DFT results

Within r2SCAN+rVV10, Ge3S2Se3Te (space group P3m1) (remark: without LO-TO splitting) is found to have a highest Γ-point phonon frequency of 364 cm-1.

Within GFN1-xTB (tight binding), MoSe4W (space group Cm) (at 6 GPa) (remark: without LO-TO splitting) is found to have a highest Γ-point phonon frequency of 318 cm-1.

Be3N2 (space group P63/mmc) was studied in DFT-LDA (remark: without LO-TO splitting), where its highest Γ-point phonon frequency equals 1131 cm-1.

BrCaNSr (space group R-3m) was studied in DFT (r2SCAN) (remark: without LO-TO splitting), where its highest Γ-point phonon frequency equals 472 cm-1.

Within DFT (PBEsol), Ag2Pd (space group P-3m1) (remark: without LO-TO splitting) is found to have a highest Γ-point phonon frequency of 186 cm-1.

Al2Se5 (space group I4/m) was studied in r2SCAN+D3(BJ)-ATM (remark: without LO-TO splitting), where its highest Γ-point phonon frequency equals 418 cm-1.

Al2Cd2Se5 (space group P-3m1) was studied in HSE06+D3 (remark: without LO-TO splitting), where its highest Γ-point phonon frequency equals 473 cm-1.

Within DFT (r2SCAN), Ag2CuTe4V (space group P-42m) (remark: without LO-TO splitting) is found to have a highest Γ-point phonon frequency of 277 cm-1.

Within hybrid DFT (HSE06), Mg2Zn3CdS2Se4 (space group P1) (-1.5% biaxial strain in the (100) plane) (remark: without LO-TO splitting) is found to have a highest Γ-point phonon frequency of 357 cm-1.

Pb2SeSn2Te3 (space group R-3m) was studied in MACE-MPA-0 (machine-learned potential) (remark: without LO-TO splitting), where its highest Γ-point phonon frequency equals 143 cm-1.

BaNiZn2 (space group R3m) was studied in DFT (PBEsol) (remark: without LO-TO splitting), where its highest Γ-point phonon frequency equals 222 cm-1.

Within DFT (PBEsol), Bi4KRb3Sr4 (space group I4mm) (under biaxial strain of +1.2% in the (001) plane) (remark: without LO-TO splitting) is found to have a highest Γ-point phonon frequency of 141 cm-1.

Within DFT-LDA, ClCuK2 (space group Cmcm) (remark: without LO-TO splitting) is found to have a highest Γ-point phonon frequency of 255 cm-1.

Within SevenNet-l3i5 (machine-learned potential), Fe2PSiY (space group I4mm) (remark: without LO-TO splitting) is found to have a highest Γ-point phonon frequency of 409 cm-1.

Within DFT-LDA, Zr4GaN3 (space group Pm-3m) (remark: without LO-TO splitting) is found to have a highest Γ-point phonon frequency of 436 cm-1.

Within DFT (r2SCAN), Ba2Zn4Al2SiGe (space group Amm2) (-2.25% uniaxial strain along [001]) (remark: without LO-TO splitting) is found to have a highest Γ-point phonon frequency of 342 cm-1.